Computed values

- GaCrO3 (space group C2/c): Boltzmann equation in r2SCAN+U coherence fraction κ_C/κ_L at 600 K (r2SCAN+U, BTE) 3.88 %, r2SCAN+U BTE mode-averaged phonon linewidth normalized by frequency at 600 K 1.34 %
- orthoferrite SmFeO3: Boltzmann equation in r2SCAN+U coherence fraction κ_C/κ_L at 600 K (r2SCAN+U, BTE) 20.11 %, r2SCAN+U BTE mode-averaged phonon linewidth normalized by frequency at 600 K 5.32 %
- spinel Ni2GeO4: Boltzmann equation in r2SCAN+U coherence fraction κ_C/κ_L at 600 K (r2SCAN+U, BTE) 4.50 %, r2SCAN+U BTE mode-averaged phonon linewidth normalized by frequency at 600 K 2.20 %